DFT results

## orthorhombic Sn3Mn (Cmce)
r2SCAN results
Fermi-level density of states: 0.48 per eV per atom

## tetragonal SnPt2La5 (I4/mcm)
r2SCAN results
Fermi-level density of states: 0.83 per eV per atom

## tetragonal ZnPd4Ni (P4/mmm)
r2SCAN results
Fermi-level density of states: 0.56 per eV per atom

## hexagonal ZnAuLa (P6_3/mmc)
r2SCAN results
Fermi-level density of states: 0.63 per eV per atom

## hexagonal Zn2Ni3Ca (P6/mmm)
r2SCAN results
Fermi-level density of states: 0.53 per eV per atom

## NiRhSn4 (I4/mcm)
r2SCAN results
Fermi-level density of states: 0.37 per eV per atom

## hexagonal Fe4ScB (P6/mmm)
r2SCAN results
Fermi-level density of states: 0.38 per eV per atom

## tetragonal NbSiSb (P4/nmm)
r2SCAN results
Fermi-level density of states: 0.16 per eV per atom

## cubic PtNi3N (Pm-3m)
r2SCAN results
Fermi-level density of states: 1.09 per eV per atom

## orthorhombic Pd3Ca2As5 (Ibam)
r2SCAN results
Fermi-level density of states: 0.40 per eV per atom

## orthorhombic Al2Ag3Mg3 (Immm)
r2SCAN results
Fermi-level density of states: 0.27 per eV per atom

## orthorhombic Al3Cu2PdZrSc2 (Amm2)
r2SCAN results
Fermi-level density of states: 0.68 per eV per atom